Simulation summary

Calculations on Cs8OCl3F3 (R-3m) with r2SCAN+rVV10 yield a Cl quadrupolar coupling constant C$_{Q}$ (absolute value) of 2.23 MHz, a frequency of the uppermost Cl NQR line of 1.12 MHz, an electric field gradient V$_{zz}$ at F of -0.151 ×10²¹ V/m² and a η$_{Q}$(F) of 0.96. With DFT (r2SCAN), we obtain for ordered Sr$_{0.5}$Ca$_{0.5}$Au (P4/mmm) a Ca quadrupolar coupling constant C$_{Q}$ (absolute value) of 1.26 MHz and a frequency of the uppermost Ca NQR line of 0.270 MHz. Calculations on Sc4PtGaO (Cmcm) with DFT (r2SCAN) yield an O quadrupolar coupling constant C$_{Q}$ (absolute value) of 1.55 MHz and a frequency of the uppermost O NQR line of 0.466 MHz. With DFT (r2SCAN), we obtain for InOF (indium oxyfluoride) (P4$_{1}$2$_{1}$2) an O quadrupolar coupling constant C$_{Q}$ (absolute value) of 6.22 MHz, a frequency of the uppermost O NQR line of 1.87 MHz, an electric field gradient V$_{zz}$ at F of -7.31 ×10²¹ V/m² and a η$_{Q}$(F) of 0.26. Calculations on Sc$_{4}$C$_{2}$ON (I$\bar{4}$m2) with DFT (r2SCAN) yield a N quadrupolar coupling constant C$_{Q}$ (absolute value) of 0.084 MHz and a frequency of the uppermost N NQR line of 0.063 MHz. Calculations on La$_{6}$Ru$_{2}$In (C2/m) with DFT (r2SCAN) yield an In quadrupolar coupling constant C$_{Q}$ (absolute value) of 70.6 MHz and a frequency of the uppermost In NQR line of 11.5 MHz. With DFT (r2SCAN), we obtain for LaAu$_{4}$Ga$_{4}$ (P4$_{2}$/nmc) a Ga quadrupolar coupling constant C$_{Q}$ (absolute value) of 9.40 MHz and a frequency of the uppermost Ga NQR line of 4.78 MHz. With r2SCAN+rVV10, we obtain for CuGaBrCl$_{3}$ (P1) a Ga quadrupolar coupling constant C$_{Q}$ (absolute value) of 0.870 MHz, a frequency of the uppermost Ga NQR line of 0.487 MHz, an electric field gradient V$_{zz}$ at Br of 36.1 ×10²¹ V/m², a η$_{Q}$(Br) of 0.64, a Br quadrupolar coupling constant C$_{Q}$ (absolute value) of 269 MHz and a frequency of the uppermost Br NQR line of 144 MHz. With DFT (r2SCAN), we obtain for Mg$_{4}$NiPt$_{3}$ (I4/mmm) a Ni quadrupolar coupling constant C$_{Q}$ (absolute value) of 2.27 MHz and a frequency of the uppermost Ni NQR line of 1.13 MHz. With r2SCAN+rVV10, we obtain for NaGa$_{2}$I$_{3}$ (I4/mmm) a Ga quadrupolar coupling constant C$_{Q}$ (absolute value) of 3.24 MHz and a frequency of the uppermost Ga NQR line of 1.62 MHz. With r2SCAN+rVV10, we obtain for CaSb2F8 (C2/m) a Sb quadrupolar coupling constant C$_{Q}$ (absolute value) of 427 MHz and a frequency of the uppermost Sb NQR line of 126 MHz. With DFT (r2SCAN), we obtain for La$_{2}$MnZnC (P4/mmm) a Mn quadrupolar coupling constant C$_{Q}$ (absolute value) of 155 MHz, a frequency of the uppermost Mn NQR line of 46.6 MHz, an electric field gradient V$_{zz}$ at Zn of -0.22 ×10²¹ V/m², a η$_{Q}$(Zn) of 0.00, a Zn quadrupolar coupling constant C$_{Q}$ (absolute value) of 0.650 MHz and a frequency of the uppermost Zn NQR line of 0.195 MHz. Calculations on Na$_{2}$HgIn$_{2}$Cl$_{6}$ (C2/m) with r2SCAN+rVV10 yield an In quadrupolar coupling constant C$_{Q}$ (absolute value) of 311 MHz and a frequency of the uppermost In NQR line of 51.8 MHz. Calculations on Zr2Ni4AlSi3 (P-4m2) with DFT (r2SCAN) yield an Al quadrupolar coupling constant C$_{Q}$ (absolute value) of 4.10 MHz and a frequency of the uppermost Al NQR line of 1.23 MHz. Calculations on BaPd$_{4}$Ag$_{2}$ (I4/mmm) with DFT (r2SCAN) yield a Pd quadrupolar coupling constant C$_{Q}$ (absolute value) of 89.8 MHz, a frequency of the uppermost Pd NQR line of 24.2 MHz, an electric field gradient V$_{zz}$ at Ag of -1.52 ×10²¹ V/m² and a η$_{Q}$(Ag) of 0.00. With r2SCAN+rVV10, we obtain for C10H10Br2CdN2S2 (Fdd2) a Br quadrupolar coupling constant C$_{Q}$ (absolute value) of 152 MHz and a frequency of the uppermost Br NQR line of 77.5 MHz.